DFT results

CoMnO4 (space group C2/m, No. 12), ultrathin sheet, 3-layer; MGGAC; ionization potential: 8.87 eV
Ge2Te3 (space group P-31m, No. 162), ultrathin sheet, 4-layer; r2SCAN+SOC; vacuum work function: 5.03 eV
CuZr2As4 (space group P-4m2, No. 115), neutral antisite As on the Zr sublattice (As(Zr)), 28 atoms per supercell; r2SCAN+SOC; electronic DOS in a window of about ±0.4 eV centered on the Fermi energy: 0.244 states/eV per atom
GaGeSb (space group P-3m1, No. 164), neutral Ge vacancy (V(Ge)), 24 atoms per supercell; DFT-PBEsol; mean outward relaxation of the nearest neighbours around the defect: -0.336 Å; largest displacement magnitude among host-lattice atoms: 0.821 Å
HgNO3I (space group Pnma, No. 62), ultrathin sheet, number of layers: 1; rVV10 (remark: doubtful); harmonic average of the effective mass of holes over crystal directions: 2.290 m₀
Sn3Co2Y3 (space group C2/m, No. 12); DFT-PBEsol (remark: without LO-TO splitting); highest Γ-point phonon frequency: 263 1/cm
SnRuCa (space group P4/nmm, No. 129); DFT-r2SCAN; electronic DOS in a window of about ±0.2 eV centered on the Fermi energy: 0.347 states/eV per atom
Al2GaCuRh2Hf3 (space group Cm, No. 8), neutral Rh vacancy (V(Rh)), 27 atoms per supercell, pure elements as reference; PET-OMat-S (machine-learned potential); formation enthalpy: 2.70 eV
VAu (space group P21/m), (100) surface, 10.9 Å film; TASK; vacuum work function: 3.75 eV
Mo2WSi6 (space group Fmmm, No. 69), (001) facet, 6.8 Å thin film; SevenNet-0 (machine-learned potential); surface formation energy: 1.24 J/m²
MgPt6Pd (space group Fm-3m); r2SCAN+SOC; electronic DOS in a window of about ±0.4 eV centered on the Fermi energy: 0.939 states/eV per atom
Ga3Zr10Sb3 (space group P-62m, No. 189), neutral Zr vacancy (V(Zr)) (8-fold site), 32 atoms per supercell; mBEEF; electronic DOS in a window of about ±0.4 eV centered on the Fermi energy: 0.631 states/eV per atom
Pt3Mg5 (space group I4/mcm, No. 140); rMS-RPBEl; calculated electronic band gap: 0.00 eV
Zn5Pd6Y (space group Cmmm, No. 65), (010) facet, 12.3 Å thin film; DFT-r2SCAN; surface formation energy: 1.49 J/m²
AlAu5 (space group P-62m, No. 189), (10-10) facet, 4.3 Å thin film; DFT-PBEsol; mean NN distance: 2.744 Å; separation of the film's two opposite outermost atomic planes: 2.783 Å; minimum nearest-neighbour distance: 2.719 Å
Pt6Pd4Si5 (space group C2), Ni substituting for Pt (site 5 of 6), 1 in 12; DFT-HSE06 (remark: doubtful: it includes the strain energy of another functional's geometry); substitutional energy: 0.86 eV
Hf2SeTe3 (space group Pm), sheet, 2 layers; HSE06+D3(BJ) (remark: doubtful); conduction band minimum below the vacuum level: 4.71 eV
K2Li3Br5 (space group C2/m), neutral Br vacancy (site 3 of 3), 30-atom cell, from the pure elements; DFT-PBEsol (remark: doubtful: the cell's symmetry or starting geometry may have kept it from a lower structure); formation enthalpy: 4.27 eV
Pd5RuNb2 (space group Pbam, No. 55), neutral N interstitial (N(i)), 32 atoms per supercell, pure elements as reference; DFT-HSE06 (remark: doubtful: it includes the strain energy of another functional's geometry); formation enthalpy: 0.80 eV
Bi3AsS3 (space group P21/m), Ge substituting for As, 1 in 4; DFT-r2SCAN; cell parameter a: 8.292 Å; b-axis length: 4.116 Å; c-axis length: 11.61 Å; average distance from the dopant site to its 6 nearest neighbors: 2.969 Å; volumetric strain based on volume per atom: -0.752 %
Pb2SSe (space group P4mm), Cl substituting for S, 1 in 8; DFT-PBEsol; cell parameter a: 4.263 Å; c-axis length: 6.031 Å; average distance from the dopant site to its 6 nearest neighbors: 3.157 Å; volumetric strain based on volume per atom: 0.617 %
Ti2Ta2GeSi (space group P4mm), neutral Kr interstitial, 24-atom cell, from the pure elements; DFT-PBEsol; formation enthalpy: 11.77 eV
InGaSe2 (space group P3m1); DFT (LDA); calculated widest band gap in the vicinity of the Fermi level: 0.263 eV; calculated gap between the highest occupied and lowest unoccupied levels: 0.263 eV
Ta2Si (space group I4/mcm, No. 140), substitutional Fe on the Si site (Fe(Si)), substitution level 1/8; DFT-PBEsol; electronic DOS in a window of about ±0.4 eV centered on the Fermi energy: 0.588 states/eV per atom